Simulation summary

InGaZnO₄ in the amorphous state, In atom (with a share of the trapped electrons; neighbours O at 2.10, 2.17, 2.31 and 2.33 Å; nearest metal Zn at 2.57 Å; 1.66 Å from the defect) at an O vacancy (charge 0; the missing O was bonded to 3 In and 1 Zn; nearest metals In at 1.7 Å, Zn at 1.7 Å, In at 2.3 Å, In at 2.6 Å and Ga at 3.6 Å)
functional: LAK ΔSCF on r2SCAN geometries
remark: not checked against measurements; a learned potential made the glass
ΔEB(In 3d) with respect to the pristine-film In average: -0.33 eV